trigonal Ca₁₀(PO₄)₆Te in P-3 (300 K) was studied in r2SCAN, where its lattice thermal conductivity κ_L equals 1.2 W/m-K, its isotopically pure lattice thermal conductivity equals 1.2 W/m-K, its κ_L at 100 nm grain size equals 1.2 W/m-K, its lattice thermal diffusivity α_L equals 0.55 mm²/s, its ρc_v equals 2.20 MJ/(m³ K) and its anharmonic linewidth/frequency (heat-capacity-weighted, %) equals 3.9.

Within r2SCAN, ZnPdGaO4 in C2/m (at 300 K) is found to have a κ_L,a of 9.3 W/m-K, a lattice thermal conductivity along the b axis of 8.5 W/m-K and a lattice part of the thermal conductivity along c of 8.5 W/m-K.

Within r²SCAN+rVV10, tetragonal AcPaS₄ (actinium protactinium sulfide) in P4/mmm (600 K) is found to have a κ_L,a of 2.7 W/m-K, a lattice thermal conductivity along the b axis of 2.7 W/m-K and a lattice part of the thermal conductivity along c of 1.8 W/m-K.

Within r²SCAN+U, tetragonal CrOF₃ (chromium oxide trifluoride) in P4₁ (300 K) is found to have a lattice thermal conductivity κ_L of 1.4 W/m-K, an isotopically pure lattice thermal conductivity of 1.4 W/m-K, a κ_L at 100 nm grain size of 1.3 W/m-K, a lattice thermal diffusivity α_L of 0.52 mm²/s, a ρc_v of 2.70 MJ/(m³ K) and an anharmonic linewidth/frequency (heat-capacity-weighted, %) of 3.7.

hexagonal NaNbO₂ (sodium niobium oxide) in P6₃/mmc (600 K) was studied in r2SCAN, where its κ_L,a equals 18 W/m-K, its lattice thermal conductivity along the b axis equals 18 W/m-K and its lattice part of the thermal conductivity along c equals 3.9 W/m-K.

tetragonal InAsS₄ in I-4 (300 K) was studied in r²SCAN+rVV10, where its lattice thermal conductivity κ_L equals 2.6 W/m-K, its isotopically pure lattice thermal conductivity equals 2.6 W/m-K, its κ_L at 100 nm grain size equals 1.8 W/m-K, its lattice thermal diffusivity α_L equals 1.8 mm²/s, its ρc_v equals 1.46 MJ/(m³ K) and its anharmonic linewidth/frequency (heat-capacity-weighted, %) equals 1.3.

Within r2SCAN, monoclinic Nd₄Cu₂O₇ (neodymium copper oxide) in C2/m (300 K) is found to have a κ_L,a of 1.8 W/m-K, a lattice thermal conductivity along the b axis of 4.2 W/m-K and a lattice part of the thermal conductivity along c of 3.1 W/m-K.

orthorhombic Sc₄BCl₆ in Pbam (600 K) was studied in r2SCAN (remark: metallic, and in good metals electrons carry most of the heat; the lattice part leaves out scattering by electrons, so may be too high), where its lattice thermal conductivity κ_L equals 2.3 W/m-K, its isotopically pure lattice thermal conductivity equals 2.3 W/m-K, its κ_L at 100 nm grain size equals 1.9 W/m-K, its lattice thermal diffusivity α_L equals 1.3 mm²/s, its ρc_v equals 1.68 MJ/(m³ K) and its anharmonic linewidth/frequency (heat-capacity-weighted, %) equals 2.7.